Formula	Space group	System	Theory	Remark	Result
BaPb3	-	(0001)-oriented film, with a thickness of about 14 Å	HISS	-	work function 3.22 eV
TaMoN	Cm	(010) surface plane, d_slab = 5.9 Å	optB88-vdW	doubtful: the cells may differ in a second way, such as a distortion that only some of them made, so their differences needn't come from the stated change	work function 3.52 eV
Y6LuGaO	F-43m	-	vdW-DF2	doubtful: it includes the strain energy of another functional's geometry	formation enthalpy -0.72 eV/atom
HfTa2Te6	C2/m	2D sheet, 1L	r2SCAN+D3(BJ)	-	cleavage energy 0.43 J m-2
Ti4CuBi2	I4/mcm	(101) surface plane, d_slab = 8.7 Å	GGA-PBEsol	-	work function 3.88 eV
MgPb2S2Se	I4/mmm	neutral vacancy on the Mg sublattice, 30-atom supercell, referenced to the pure elements	BEEF-vdW	doubtful: it includes the strain energy of another functional's geometry	E_form 3.72 eV
BaSn2O3	C2/c	(110) surface plane, d_slab = 15.0 Å	HISS+SOC	-	electron affinity χ 3.04 eV
FeNb2O6	C2/m	(010) surface, 3.7 Å film	HSE	-	surface energy 0.67 J m-2
Ca2PN3	Cmce	(001) surface, 11.2 Å film	HSE	-	E_vac − E_VBM 4.70 eV
Ba2LaRh	P4/nmm	(100) surface plane, d_slab = 8.2 Å	HSE	-	work function 2.33 eV
Hf3PdNi2Al3	P-62m	(10-10) surface, 6.0 Å film	HSE	-	computed band-gap energy 0.00 eV
Ag2HfCl6	P-31m	sheet, 2 layers	r2SCAN+rVV10	-	computed smallest valence-to-conduction band gap at the same k-point 3.067 eV